Calculated properties

According to DFT (r2SCAN), CSi (#216) (in tension along [210], other stresses relaxed) has a strain energy (at 15% tensile strain) of 262.9 meV/atom, a strain energy (at 17.5% tensile strain) of 343.6 meV/atom, a strain energy (at 20% tensile strain) of 429.6 meV/atom, a strain energy (at 22.5% tensile strain) of 518.8 meV/atom, a strain energy (at 25% tensile strain) of 609.3 meV/atom and a strain energy (at 27.5% tensile strain) of 699.7 meV/atom.
At the DFT (r2SCAN) level, the Ta-Al compound TaAl3 (#139) (D022 structure, in compression along [100], other stresses relaxed) shows a strain energy (at 0.8% compressive strain) of 0.7 meV/atom, a strain energy (at 2% compressive strain) of 4.5 meV/atom, a strain energy (at 4% compressive strain) of 18.1 meV/atom, a strain energy (at 6% compressive strain) of 41.2 meV/atom, a strain energy (at 8% compressive strain) of 73.3 meV/atom and a strain energy (at 10% compressive strain) of 113.3 meV/atom.